First-principles data

We ran r²SCAN on TiCo4Zn [F-43m] and found that its mean Ti Bader volume is 10.1 Å^3, its mean Co Bader volume is 12.6 Å^3 and its mean Zn Bader volume is 12.9 Å^3. When hexagonal intermetallic ScCo2 [P6_3/mmc] is calculated with r²SCAN, the calculated energy gap is 0.0 eV. Experiment gives ScCo2 (MgCu2 type, Fd-3m) a band gap of 0 eV (a metal, no gap). When monoclinic NaLiYCl5 (sodium lithium yttrium chloride) [C2/c] is calculated with r²SCAN+rVV10, the V_zz at the Na nucleus is -1.03 ×10²¹ V/m², the EFG asymmetry parameter η at the Na site is 0.84, the Na quadrupolar coupling constant C_Q (absolute value) is 2.60 MHz, the Na NQR frequency ν_NQR (highest line) is 1.44 MHz, the V_zz at the Li nucleus is 0.027 ×10²¹ V/m² and the EFG asymmetry parameter η at the Li site is 0.23. We ran r²SCAN+rVV10 on monoclinic RbLiYCl5 (rubidium lithium yttrium chloride) [C2/c] and found that its formation enthalpy is -2.5 eV per atom.